We ran HSE06 on an interstitial B atom in rutile germania and found that its distance from the B atom to its nearest neighbour, O (charge +3) is 1.49 Å and its distance from the B atom to its nearest neighbour, O (charge +1) is 1.47 Å.